r2SCAN gives a neutral vacancy on the Ni sublattice (V_{Ni}) (next to 2 Ca and 10 Ni) in CaNi8 (space group I4/mmm) (supercell of 27 atoms) a near-Fermi-level density of states (DOS, window half-width ≈ 0.4 eV) of 1.090 states/eV per atom, a spin polarization near the Fermi level of -72.12 %, a total spin magnetic moment of the cell of 13.94 μ_B and a maximum spin magnetic moment on a single atom of 0.755 μ_B. MACE-MPA-0 (machine-learned potential) predicts that ordered Ta0.75Nb0.25Co3 (space group Im-3m) has a vt (polycrystal) of 3.181 km s⁻¹ and a Debye temperature from elastic constants of 459.2 K. HSE06 gives Pd3Cu3Sn2 (space group Pmmm) a computed band gap Eg of 0.00 eV. PBEsol+D3(BJ) gives a Sr-for-Ba substitution (Sr_{Ba}) (8-fold site) in Ba3SiO5 (space group I4/mcm) (1 of 12 replaced) (remark: doubtful: it includes the strain energy of another functional's geometry) an energy of substitution of -0.23 eV. PBEsol predicts that a Zn-for-Cu substitution (Zn_{Cu}) (next to 3 Cu and 3 Si) in ordered CaCu2Si0.5Ge0.5 (space group P-3m1) (1 of 16 replaced) has an energy of substitution of 0.15 eV. PBEsol gives a La5P4S(110) slab (space group I4/mmm) (11.9-Å-thick slab) a surface energy of 0.69 J/m². HSE06 gives Ru6Ge2Si (space group P-62m) a volume per atom of 13.3 Å^3/atom. HSE06 gives a Pd-for-Ni substitution (Pd_{Ni}) in Ni2GeO4 (space group Fd-3m) (1 of 8 replaced) (remark: doubtful) a total spin magnetic moment of the cell of 12 μ_B. PBEsol+DMFT gives a Cr-for-Fe substitution (Cr_{Fe}) (next to 4 Fe, 4 Mn and 4 Ni) in MnFe2Ni2 (space group P4/mmm) (25% Cr doping) a largest long-lived d-shell local moment in the paramagnetic state of 3.247 μ_B and an instantaneous d-shell moment (maximum over sites) of 3.468 μ_B. r2SCAN gives a Ge-for-N substitution (Ge_{N}) in β-SrCN2 (space group R-3m) (1 of 16 replaced) an energy of substitution of 4.89 eV. PET-OMat-S (machine-learned potential) gives a Nb7Ru(100) slab (space group I4/mmm) (6.9-Å-thick slab) a surface energy of 2.21 J/m². r2SCAN predicts that a neutral Zn vacancy (site 1 of 3) in HgZn2S3 (space group Pmm2) (48-atom cell, from the pure elements) has a formation energy of 4.01 eV.